Computed values

SCAN predicts that tetragonal BeMg2CdTe4 [P-42m, #111] (remark: doubtful: it includes the strain energy of another functional's geometry) has a mixing energy relative to BeCd3Te4 and BeMg3Te4 in the P-43m structure of -0.593 meV per atom.

hybrid DFT (HSE06) predicts that tetragonal BeMgCd2Te4 [P-42m, #111] (remark: doubtful: it includes the strain energy of another functional's geometry) has a mixing energy relative to BeCd3Te4 and BeMg3Te4 in the P-43m structure of -0.342 meV per atom.